According to HSE06, Y on Sc's site next to a vacancy of Sc in cubic Sc2O3 (Ia-3) (in the lowest form on its migration path) (remark: a rival form or path lies close; not checked against measurements) has a minimum eigenvalue of the elastic dipole tensor P(q = -3), electron chemical potential at the VBM (positive for a defect that expands the host) of 15.0 eV, an intermediate principal value of the elastic dipole tensor (positive = expansive) for charge state -3, Fermi level at the VBM of 19.8 eV and a P1 in the -3 charge state for EF = Ev (elastic dipole principal values ordered P1 ≥ P2 ≥ P3, positive for dilatation of the crystal) of 25.3 eV.